DFT results

* Li2ZrBr4Cl2 (space group C2/m): r2SCAN energy of formation -1.8 eV/atom
* RhPSe (space group P213): r²SCANh energy of formation -0.8 eV/atom
* KTlPb2S3 (space group Cc): r²SCAN+rVV10 energy of formation -0.7 eV/atom
* Tl2CaSnTe4 (space group I-42m): HSE06 energy of formation -0.7 eV/atom
* orthorhombic Ga2Se3: r²SCAN+rVV10 energy of formation -0.7 eV/atom; vs experimental value: Ga2Se3 (cubic, F-43m): formation enthalpy = -408.8 kJ/mol (298 K)
* LiCu2SnS4 (space group I-42m): r2SCAN energy of formation -0.6 eV/atom
* TlTaCl6 (space group R-3): PBE energy of formation -1.3 eV/atom
* Hf6Ru3Au4Sn7 (space group R3): r2SCAN energy of formation -0.4 eV/atom
* Bi2O3 (space group Iba2): r²SCAN+rVV10 energy of formation -1.3 eV/atom; vs experimental value: Bi2O3 (monoclinic, P21/c): formation enthalpy = -574 kJ/mol (298 K)
* MnCoNiGe (space group F-43m): r2SCAN energy of formation -0.3 eV/atom
* CsRbCr2Cl6 (space group P21): r²SCAN+rVV10 energy of formation -1.8 eV/atom
* Ga2SnTe3 (space group R3m): r2SCAN energy of formation -0.4 eV/atom
* Ti2NbAl (space group Fm-3m): PBE energy of formation -0.2 eV/atom
* BiRhTe3 (space group Pnma): PBE energy of formation -0.3 eV/atom
* Ca3(SO4)2(TeO3) (space group P1): r2SCAN energy of formation -2.3 eV/atom
* Ti3Fe2NiGe3 (space group Amm2): r2SCAN energy of formation -0.6 eV/atom
* CaCo2 (space group P63/mmc): r2SCAN energy of formation 0.2 eV/atom
* NiMnCr2O6 (space group R3): r²SCAN+U energy of formation -2.0 eV/atom
* LiAgFeF6 (space group C2): r²SCAN+U energy of formation -2.2 eV/atom
* WC (space group Fm-3m): r²SCAN+rVV10 energy of formation 0.3 eV/atom; vs experimental value: WC (α, P-6m2): formation enthalpy = -9.67 kcal/mol (298.15 K)
* Ni2Sn (space group Fd-3m): r2SCAN energy of formation 0.1 eV/atom
* AuUO4 (space group P21/c): r2SCAN energy of formation -2.1 eV/atom
* Y12Ni2Sn3 (space group I4/mmm): r2SCAN energy of formation -0.4 eV/atom
* Lu2ThPt2 (space group R-3): r2SCAN energy of formation -1.1 eV/atom